| Crystal | Symmetry | Method | Formation energy from the elements [eV per atom] |
|---|---|---|---|
| SSc₂Sn | R3̄m, no. 166 | PET-OMAD-S (machine-learned potential) | -1.37 |